Calculated properties

compound & symmetry & case & functional & electron affinity [eV] \\
\hline
trigonal GaAlAs$_2$ & P3m1 & (11$\bar{2}$0) face, 10.0 Å film & DFT (PBE) & 3.96 \\